Q: What does r2SCAN+rVV10 give for monoclinic bismuth magnesium titanate [#14]?
A: The E_f is -2.3 eV atom⁻¹.

Task: estimate the r2SCAN result for monoclinic Hg1 N1 Th1 [#11].
Answer: net magnetic moment μ 0.0 Bohr magnetons per atom

Task: estimate the r2SCAN result for monoclinic Ir16 Si15 Zn1 [#8].
Answer: K0 228 GPa

Q: What does r2SCAN give for the (010) surface plane of orthorhombic Mg3 Ni1 Rh2 [#65] (ISPIN = 1)?
A: The surface formation energy is 1.6 J/m².